Calculated properties

DFT-PBE predicts that the As2HgO6 (11-20) surface in P-31m, no. 162 (slab thickness = 5.0 Å) has a CBM depth below vacuum of 4.74 eV.
DFT (LDA) gives a free-standing 2D crystal of BiGeSbTe4 in P2_1/m, no. 11 (thickness of 2 layers) an IP of 4.91 eV.